{"formula": "the aqueous cleavage of the Si-O bond of Si(NH2)3-OSiH3 (a cluster model of silicon oxynitride) by two HF", "case": "3 further explicit waters, etchant at 1 mol/L, its parts already together, associative path", "xc": "ωB97M-V/C-PCM//B3LYP-D4", "remark": "this method missed its lab check", "Gibbs free energy of association of the separated reactants into the reactant complex at 25 °C [kJ mol⁻¹]": 1.5, "Gibbs free energy difference ΔG at 25 °C of transition state 1 (Si-F formation accompanied by H transfer) with respect to the sum of the isolated reactants [kJ mol⁻¹]": 9.9, "Gibbs energy change from the separated reactants to the first intermediate (adduct) at 25 °C [kJ mol⁻¹]": -45.7, "TS2 free energy referenced to the free reactants (H-transfer step, T = 25 °C) [kJ mol⁻¹]": -35.1, "Gibbs free energy change from the separated reactants to the second intermediate, an adduct, at 25 °C [kJ mol⁻¹]": -65.4, "relative Gibbs energy of the third transition state (Si-F bond formation, 25 °C, separated reactants = 0) [kJ mol⁻¹]": -37.9}
{"formula": "aqueous cleavage of the Si-O bond of Si(C(CH3)3)(OH)2-OSiH3 (a cluster model of a low-k film or a silane's monolayer) by acid hydrolysis with H3O⁺", "case": "3 further explicit waters, etchant at 1 mol/L, associative path", "xc": "ωB97M-V/C-PCM//B3LYP-D4", "remark": "this method missed its lab check; probably too high, as the hydronium must stay beside the bond", "Gibbs free energy of association of the separated reactants into the reactant complex at 25 °C [kJ mol⁻¹]": 31.3, "Gibbs free energy of the first transition state (Si-O bond formation and 2 H transfers) relative to the separated reactants at 25 °C [kJ mol⁻¹]": 108.1, "ΔG(INT) vs. separated reactants (adduct, 25 °C) [kJ mol⁻¹]": 91.3, "G(product complex) − G(separated reactants) at 25 °C [kJ mol⁻¹]": 54.3}
{"formula": "splitting of Si(CH3)(OH)2–OSi(OH)3 (a cluster mimicking low-k organosilica) at the Si–O bond by H3PO4 and H3O⁺ acting together in water", "case": "3 further explicit waters, etchant at 1 mol/L, its parts already together, associative path", "xc": "r2SCAN-D4/SMD//B3LYP-D4", "remark": "this method missed its lab check", "Gibbs free energy of association of the separated reactants into the reactant complex at 25 °C [kJ mol⁻¹]": 6.3, "Gibbs free energy difference ΔG at 25 °C of transition state 1 (Si-O formation accompanied by H transfer) with respect to the sum of the isolated reactants [kJ mol⁻¹]": 58.7, "Gibbs energy change from the separated reactants to the first intermediate (adduct) at 25 °C [kJ mol⁻¹]": 45.0, "TS2 free energy referenced to the free reactants (H-transfer step, T = 25 °C) [kJ mol⁻¹]": 70.1, "Gibbs free energy change from the separated reactants to the second intermediate, an adduct, at 25 °C [kJ mol⁻¹]": 72.5, "ΔG(TS3, Si–O cleavage) vs. separated reactants at 25 °C [kJ mol⁻¹]": 80.7}
{"formula": "wet-etch reaction in which liquid water breaks the Si-Si bond of silicon modeled as a SiF3-SiH2OH cluster", "case": "3 further explicit waters, in pure water, associative path", "xc": "ωB97M-V/C-PCM//B3LYP-D4", "remark": "this method missed its lab check", "Gibbs free energy of association of the separated reactants into the reactant complex at 25 °C [kJ mol⁻¹]": 14.2, "Gibbs free energy difference ΔG at 25 °C of transition state 1 (Si-O formation accompanied by H transfer) with respect to the sum of the isolated reactants [kJ mol⁻¹]": 46.8, "Gibbs energy change from the separated reactants to the first intermediate (adduct) at 25 °C [kJ mol⁻¹]": 18.3, "ΔG(TS2, Si–Si cleavage) vs. separated reactants at 25 °C [kJ mol⁻¹]": 88.2, "ΔG of the second intermediate vs. separated reactants (bond broken, new group bound to the center, 25 °C) [kJ mol⁻¹]": 67.3, "Gibbs free energy of TS3 (2 H transfers) relative to the separated reactants at 25 °C [kJ mol⁻¹]": 88.1}
{"formula": "the aqueous cleavage of the Sc-N bond of Sc(OH)F(H2O)-NHSc(OH)2(H2O) (a cluster model of ScN) by H3PO4", "case": "3 further explicit waters, etchant at 1 mol/L, a path on which the metal first binds the new group", "xc": "LC-ωPBE-D3(BJ)/SMD//B3LYP-D4", "remark": "this method missed its lab check; includes the metal's uptake of water; the metal may hold too few waters; forms with a further bridge, which can be much lower, were left out", "Gibbs free energy of association of the separated reactants into the reactant complex at 25 °C [kJ mol⁻¹]": -119.8, "Gibbs free energy of the first transition state (Sc-O bond formation) relative to the separated reactants at 25 °C [kJ mol⁻¹]": -103.8, "Gibbs free energy of the intermediate (bond intact, new non-water ligand on the metal) relative to the separated reactants at 25 °C [kJ mol⁻¹]": -153.9, "G(TS2) − G(separated reactants) for Sc–N bond breaking with H transfer at 25 °C [kJ mol⁻¹]": -102.6, "G(product complex) − G(separated reactants) at 25 °C [kJ mol⁻¹]": -218.9}
{"formula": "aqueous cleavage of the Si-N bond of SiF3-N(SiH3)2 (a cluster model of silicon nitride) by H2O2 with its O-O bond intact", "case": "3 further explicit waters, etchant at 1 mol/L, associative path", "xc": "ωB97M-V/SMD//B3LYP-D4", "remark": "this method missed its lab check", "Gibbs free energy of association of the separated reactants into the reactant complex at 25 °C [kJ mol⁻¹]": 28.7, "Gibbs free energy of the first transition state (Si-O bond formation) relative to the separated reactants at 25 °C [kJ mol⁻¹]": 41.6, "Gibbs energy change from the separated reactants to the first intermediate (adduct) at 25 °C [kJ mol⁻¹]": 18.6, "TS2 free energy referenced to the free reactants (H-transfer step, T = 25 °C) [kJ mol⁻¹]": 49.9, "Gibbs free energy change from the separated reactants to the second intermediate, an adduct, at 25 °C [kJ mol⁻¹]": 16.5, "free energy of the H-transfer transition state TS3 relative to the isolated reactants at 25 °C [kJ mol⁻¹]": 40.7}
{"formula": "H3PO4-mediated Ge–Se bond scission in the GeSe model cluster GeH2(OH)-SeGeH3 in water", "case": "3 further explicit waters, etchant at 1 mol/L, direct path with no adduct", "xc": "r2SCAN-D4/SMD//B3LYP-D4", "remark": "this method missed its lab check", "Gibbs free energy of association of the separated reactants into the reactant complex at 25 °C [kJ mol⁻¹]": 9.6, "G(product complex) − G(separated reactants) at 25 °C [kJ mol⁻¹]": 39.8}
{"formula": "oxidation of the Si–Si bond in the silicon cluster model SiH2(OH)-SiH3 by ClO⁻ in aqueous solution", "case": "3 further explicit waters, etchant at 1 mol/L, one-step oxidation", "xc": "ωB97M-V/C-PCM//B3LYP-D4", "remark": "this method missed its lab check", "Gibbs free energy of association of the separated reactants into the reactant complex at 25 °C [kJ mol⁻¹]": 18.2, "Gibbs energy of the transition state relative to the separated reactants (2 Si-O bonds form, Si-Si breaks and O-Cl breaks, 25 °C) [kJ/mol]": 35.4, "G(product complex) − G(separated reactants) at 25 °C [kJ mol⁻¹]": -506.5}